CsRbIrF6 (space group P312)
functional: DFT-r2SCAN
opposite-spin valence band edge below the VBM: 0.29 eV
onset of opposite-spin states above the bottom of the conduction band: 2.73 eV

Ba₄Mg₃ (space group I4/mmm)
functional: DFT-r2SCAN
barium 5p occupation number per atom: 6.0
band center ε_5p − EF of occupied Ba states: -14.57 eV

Pt₈Zn₂Al (space group C2/m)
functional: DFT-r2SCAN
CIE 1976 lightness: 84
CIE a*: 0.00
b*: 3
C* (CIELAB color): 3

TiFe₄Rh (space group F4̄3m)
functional: DFT-r2SCAN
R at λ = 450 nm: 52 %
R at λ = 550 nm: 61 %
R at λ = 633 nm: 65 %
R at λ = 650 nm: 65 %

Sc₂ZrRh₃ (space group Cmmm)
functional: DFT-r2SCAN
maximum ρλ over the transport axes: 11.7 ×10⁻¹⁶ Ω m²

RuTa₃S₆ (space group P6₃22)
functional: DFT-HSE06
calculated band gap in the presence of spin-orbit coupling: 0.00 eV

La6Ag2N (space group P21/c)
functional: DFT-r2SCAN
EFG Vzz (Ag): 8.16 ×10²¹ V/m²
electric field gradient asymmetry η at the silver nucleus: 0.25
EFG Vzz (N): 0.72 ×10²¹ V/m²
electric field gradient asymmetry η at the nitrogen nucleus: 0.91
N quadrupolar coupling magnitude: 0.356 MHz
highest N NQR frequency: 0.348 MHz

Ni₄Cu₃Zn₂ (space group C2/m)
functional: DFT-r2SCAN
Cu–Cu nearest-neighbor distance: 2.46 Å
Ni–Ni nearest-neighbor distance: 2.47 Å
closest Ni–Cu contact distance: 2.48 Å
closest Ni–Zn contact distance: 2.49 Å

Tl2LaBiSe4 (space group P2/m)
functional: r2SCAN shifted to the HSE06 gap+SOC
RI at 589 nm (40° from the c axis): 4.20
refractive index at 589 nm for light polarized along b: 4.39
refractive index at 589 nm in a direction 22° from the a axis: 4.36

Sn₃Sb₂As (space group I4/mmm), 121Sb Mössbauer effect
functional: r2SCAN+rVV10
Sb isomer shift relative to InSb: -1.29 mm/s
Sb quadrupole coupling constant: 0.30 mm/s
EFG Vzz (Sb): -0.69 ×10²¹ V/m²
electric field gradient asymmetry η at the antimony nucleus: 0.00

Cs₃AuS₂ (space group R3̄c)
functional: r2SCAN+rVV10
S quadrupolar coupling magnitude: 17.3 MHz
highest S NQR frequency: 8.65 MHz

C₆H₄Br₂ (space group P2₁/c)
functional: r2SCAN+rVV10
carbon 2p occupation number per atom: 3.1
hydrogen 1s occupation number per atom: 0.7
DOS-weighted average of E − E_VBM over occupied H 1s states: -5.71 eV
bromine 4p occupation number per atom: 5.1
DOS-weighted average of E − E_VBM over occupied Br 4p states: -2.26 eV

CsRb₂RuF₆ (space group Pmmn)
functional: DFT-r2SCAN
opposite-spin valence band edge below the VBM: 0.42 eV
onset of opposite-spin states above the bottom of the conduction band: 1.55 eV

CeZnSiH (space group P3m1)
functional: DFT-HSE06
calculated direct gap Eg^dir: 0.77 eV

Cs₂W₃O₉(TeO₃) (space group P6₃)
functional: DFT-r2SCAN
bulk elastic modulus: 57 GPa

BaNiIrGa (space group R3m)
functional: DFT-r2SCAN
Im ε_inter at ħω = 3 eV: 9.7
Im ε_inter at ħω = 5 eV: 3.1

Ge₅SeS₄ (space group C2/m)
functional: DFT-r2SCAN
real part of the relative permittivity at 633 nm: 19
ε2 at 633 nm: 42

Ti₅Mn₄Ga (space group P4/mmm)
functional: DFT-r2SCAN
volume per atom: 14 Å3/atom

C₁₅H₁₆INORu (space group P1̄)
functional: r2SCAN+rVV10
carbon 2p occupation number per atom: 2.8
DOS-weighted average of E − E_VBM over occupied C 2p states: -5.61 eV
oxygen 2p occupation number per atom: 4.5
DOS-weighted average of E − E_VBM over occupied O 2p states: -6.44 eV
iodine 5p occupation number per atom: 5.5
DOS-weighted average of E − E_VBM over occupied I 5p states: -1.41 eV

Tl₂HgBr₈ (space group C2/m)
functional: r2SCAN+rVV10 shifted to the HSE06 gap
static refractive index n(0): 2.14
high-frequency relative permittivity: 4.57
n(589 nm): 2.33
long-wavelength Δn: 0.150
birefringence at 589 nm: 0.157
energy at which direct absorption first reaches 1 per micrometre: 2.34 eV

YPd₄Au₃ (space group Pmma)
functional: DFT-r2SCAN
unscreened Drude plasma energy: 4.41 eV
minimum principal-axis bare plasma energy ħω_p,min: 3.12 eV
plasmonic quality factor −ε1/ε2 at 633 nm: 0.23
solar absorptance of an opaque sample: 40 %
T_lum (film thickness 10 nm): 27 %
hyperbolic spectral bandwidth Δ(ħω): 0.00 eV

Pr₃Ni₄Ge₄ (space group Immm)
functional: DFT-r2SCAN
mean Bader charge on praseodymium atoms: 1.56 e
mean Bader charge on nickel atoms: -0.49 e
mean Bader charge on germanium atoms: -0.68 e

CaAg3In3 (space group Pmmn)
functional: DFT-r2SCAN
closest Ag–In contact distance: 2.74 Å
closest Ca–Ag contact distance: 3.41 Å

BaFe₂Cl₈ (space group C2/c)
functional: r2SCAN+U+rVV10
net magnetic moment μ: 0.0 μB/atom